Crystal  Space group  System  Functional  Remark  Depth of empty surface states below the conduction band minimum [eV]  Isotropic part of the surface stress tensor (positive for tension) [N/m]
Co2B2O5  P-1, #2  (10-1) surface plane, terminated by O over CoB  r2SCAN+U  -  0.21  0.9
Sr2CuO3  Immm  (101) surface, ending in Sr over O  DFT-r2SCAN  The ionisation energy lies outside the usual range, so it may be wrong  0.27  0.3
Ca3GeO  Pnma  (001) surface, ending in 2 Ca over Ca  DFT-r2SCAN  The ionisation energy lies outside the usual range, so it may be wrong  0.28  0.7
C6H8Ag2N4O6S  P-1, #2  (1-11) surface plane, terminated by Ag (out of AgC2HSO) over HN (out of HNO), O, CN, O (out of HNO), C2HSO (out of AgC2HSO) and 2 H  r2SCAN+rVV10  -  0.23  0.0
BaSeF6  R-3m  (01-12) surface, ending in F over 2 F  DFT-r2SCAN  -  0.14  1.1
Ag2B2SeS3  C2  (20-1) surface, ending in half a plane of Se over B  DFT-r2SCAN  -  0.30  1.1
CsTi2Cl7  P21/m  (001) surface, ending in Cs (out of CsCl3) over 3 Cl (out of CsCl3) and Ti2Cl  r2SCAN+U+rVV10  -  0.21  -0.1
Ba4MgSi2N6  Fddd  (010) surface, ending in N over Ba4MgSi2N4  DFT-r2SCAN  -  1.29  0.1
scheelite LuNbO4  I41/a  (101) surface, ending in O over Lu  DFT-r2SCAN  -  0.11  2.0
Ag3Rh(PO4)2  C2/m, #12  (110) surface plane, terminated by AgO (out of AgPO) over P (out of AgPO) and 2 O  DFT-r2SCAN  -  0.72  1.4
BaFeN2  Cmce  (010) surface, ending in Ba over 2 N  DFT-r2SCAN  The ionisation energy lies outside the usual range, so it may be wrong  0.10  1.1
LiSrN  P42/mmc, #131  (100) surface plane, terminated by a half layer of Sr2N over Li2N  DFT-r2SCAN  -  0.41  1.1
monoclinic CuF2  -  (11-1) surface plane, terminated by F over F and 2 Cu  DFT-r2SCAN  -  0.37  1.3
RhVO4  Cmcm  (001) surface, ending in half a plane of Rh over O  DFT-r2SCAN  -  0.32  0.5
Na14Mn2O9  P-3  (10-10) surface, ending in Na over NaO  r2SCAN+U  -  0.19  0.4
KNaNdNbO5  P4/nmm, #129  (001) surface plane, terminated by a half layer of K over O  DFT-r2SCAN  4f levels left out  0.33  0.0
La3AlVS7  P63, #173  (11-20) surface plane, terminated by La over LaS2  DFT-r2SCAN  -  0.16  0.4
FeAsS  P21/c  (100) surface, ending in As over Fe  DFT-r2SCAN  -  0.55  0.8
Sr5Mo2N7  P-1, #2  (111) surface plane, terminated by Sr over Sr and N  DFT-r2SCAN  The ionisation energy lies outside the usual range, so it may be wrong  0.72  0.4
NaMoSbO5  P21/c, #14  (110) surface plane, terminated by O over O, O, Mo and MoSbO  DFT-r2SCAN  -  0.22  0.0
K2NiF4-type Ca2GeO4  -  (110) surface plane, terminated by a half layer of O over Ca2GeO2  DFT-r2SCAN  -  0.47  1.0
wurtzite GaP  P63mc  (21-30) surface, ending in GaP over GaP  DFT-r2SCAN  -  0.15  0.4
Cu2InAlS4  I-42m, #121  (100) surface plane, terminated by 2 S over Cu2InAl  DFT-r2SCAN  -  0.36  1.0
tetragonal double perovskite Sr2CdWO6  I4/m, #87  (001) surface plane, terminated by a half layer of Sr over O  DFT-r2SCAN  -  0.48  -0.8